Computed values

tetragonal AsMnNa (space group P4/nmm); r2SCAN; AFM ordering temperature (TN) 351 K; mean-field ordering temperature 1120 K; total magnon bandwidth W_mag 132 meV; maximum magnon velocity 36 km s⁻¹
tetragonal FeIrZr₄ (space group I422); r2SCAN with spin–orbit coupling; anisotropy constant K 1.29 MJ/m³; E_MAE 0.96 meV per magnetic atom
tetragonal Ca₂CoLaSr (space group P4/mmm); r2SCAN with spin–orbit coupling; anisotropy constant K -0.069 MJ/m³; E_MAE -0.079 meV per magnetic atom
trigonal C₂Cr₃Ga₂Ta (space group P3m1); r2SCAN with spin–orbit coupling; m_orb(Ta) for M ∥ c -0.006 μB; tantalum orbital moment m_orb for S ∥ a -0.026 μB
film of Cmc2₁ Sr₂Nb₂O₇(010) on Pnnm FeSe₂(101); r2SCAN+rVV10 with HSE06 band edges; valence band offset (Sr₂Nb₂O₇ relative to FeSe₂) -2.20 eV; conduction band offset (Sr₂Nb₂O₇ relative to FeSe₂) 0.41 eV
Yb in contact with AlAs(001); r2SCAN; interfacial energy σ -1.61 J/m^2
tetragonal Al₂Co₂IrMn₂Rh (space group P4̄m2); r2SCAN; electric field gradient (EFG) Vzz at manganese nuclei -0.29 ×10²¹ V/m²
monoclinic FIrO₂ (space group Cc), Ir-193 Moessbauer spectrometry; r2SCAN; ΔEQ(Ir) 2.72 mm/s; electric field gradient (EFG) Vzz at iridium nuclei 15.5 ×10²¹ V/m²; EFG asymmetry parameter η at the Ir site 0.95